Simulation summary

r2SCAN meta-GGA gives the 193Ir Mössbauer spectrum of La$_{2}$IrIn in Cmcm a quadrupole splitting (Ir) of -7.67 mm/s, a field gradient Vzz (Ir) of -49.6 ×10²¹ V/m² and a field gradient's asymmetry (Ir) of 0.13.
r2SCAN meta-GGA predicts that Co$_{3}$GaAl$_{2}$ in P4/mmm has a lowest plasmon of 19.06 eV.
r2SCAN meta-GGA gives La2IrZn3Ge4 in P-4m2 a field gradient Vzz (Ir) of -4.62 ×10²¹ V/m² and a field gradient's asymmetry (Ir) of 0.00.
r2SCAN meta-GGA gives lithium dihydrogen phosphite in Pna2$_{1}$ (at 300 K) a four phonon percent of heat carrying phonons scattering of 10 and a tunnelling percent of conductivity of 13.
r2SCAN+rVV10 predicts that the La (001)/Y-terminated YB$_{2}$ (0001) interface has a spacing of 3.21 Å.
r2SCAN meta-GGA predicts that BaNiRh2 in R-3m has an energy above hull of 58 meV/atom.
r2SCAN meta-GGA predicts that the neutral Ge vacancy in MnGaGe in P4/nmm (Ge-rich) has a unrelaxed formation energy of 1.82 eV.
r2SCAN with HSE06 band edges predicts that a substitutional vanadium impurity at the Sb site in AgGeSbO$_{5}$ in C2/c (in the growth that favours it most) has a formation energy with Fermi level in mid gap of 0.98 eV.